compound; case; theory; remark; result
supported Pd_6 cluster on a single layer of MoTe2; lowest heaped or upright form; r2SCAN+rVV10; -; "smallest Pd-Pd separation within the cluster 2.58 Å; min. distance to a surface tellurium atom 2.53 Å; Q_Bader of the cluster -0.90 e; μ_spin(cluster), Hirshfeld 0.0 Bohr magnetons; binding energy of the cluster to the surface, relative to the free cluster in the same frozen geometry (positive if bound) 7.56 eV"
Pd_6 cluster on the clean RuO2(110) surface; lowest flat-lying form; PBEsol; the slab's magnetism may be an artefact; "smallest Pd-Pd separation within the cluster 2.48 Å; min. distance to a surface oxygen atom 2.06 Å; Q_Bader of the cluster 1.19 e; μ_spin(cluster), Hirshfeld 0.0 Bohr magnetons; binding energy of the cluster to the surface, relative to the free cluster in the same frozen geometry (positive if bound) 9.29 eV"
Pd_3 on OH-covered monoclinic HfO2(-111) (terminal OH: 2.3 nm⁻², bridging OH: 2.3 nm⁻²); lowest heaped or upright form; r2SCAN+rVV10; -; "smallest Pd-Pd separation within the cluster 2.45 Å; min. distance to a surface oxygen atom 2.15 Å; Q_Bader of the cluster -0.01 e; μ_spin(cluster), Hirshfeld 0.0 Bohr magnetons; binding energy of the cluster to the surface, relative to the free cluster in the same frozen geometry (positive if bound) 3.31 eV"